Cu2O (Fd-3m) was studied in PBEsol, where its relative total energy (Pn$\bar{3}$m phase taken as zero) equals 228.0 meV per atom.